First-principles data

SnGeSb2Te5 [P1] (P1 ordering, 44% unlike pairs) was studied in DFT (PBEsol), where its volume per atom equals 31 Å^3/atom. Within DFT (PBE), AlGaZnO4 (aluminum gallium zinc oxide) [R3m] (uniaxial strain ε = -1.5% along [11-20]) (remark: doubtful) is found to have a reciprocal of the direction-averaged inverse hole effective mass of 1.216 mₑ. TaSbO5 [Pm] was studied in DFT (PBEsol), where its a-axis length equals 3.865 Å, its b equals 3.834 Å, its c-axis length equals 6.744 Å, its ρ equals 6.586 g/cm^3, its mean NN distance equals 1.924 Å and its interaxial angle β in the conventional cell equals 105.1 °. Nb6BiSb [Pm-3] (-1.5% biaxial strain in the (001) plane) was studied in DFT (PBEsol), where its volume per atom equals 18 Å^3/atom.